First-principles data

crystal, case, functional, remark, result
the reaction HCOOH* → HCO* + OH* on Rh(111) precovered with 1.9 (EtCp) per nm², 1.57 nm² cell, optB88-vdW//rev-vdW-DF2, not checked against measurements, "surface reaction energy ΔE, each adsorbate in its own cell -0.19 eV"
loss of the CH₃N(CH₃)CH₂CHN(CH₃)CH₃ ligand from Ni(CH₃N(CH₃)CH₂CHN(CH₃)CH₃)* to give Ni* + CH₃N(CH₃)CH₂CHN(CH₃)CH₃* on the Al termination of NiAl(100), -, RPBE//rev-vdW-DF2, this method puts whole depositions too far uphill, "surface reaction energy ΔE, each adsorbate in its own cell 0.06 eV"
dimer-reconstructed Ge(100)-(2×1) surface with each dimer atom capped by one F, "etch step (*Ge)2GeF2 + Cl(g) → (*Ge)GeClF2 + *Ge• (Cl• breaking the Ge-Ge back bond; once the site has reacted with 1 F2), cell area 1.28 nm²", rev-vdW-DF2//r²SCAN+rVV10, not checked against measurements; its electronic state is in doubt; without the halogen atom's spin-orbit coupling, product energy with respect to the separated reactants -1.95 eV
the reaction WBr5* + B* → WBr4* + BBr* on W(110), -, optB88-vdW//rev-vdW-DF2, this method puts whole depositions too far uphill, "surface reaction energy ΔE, each adsorbate in its own cell -0.40 eV"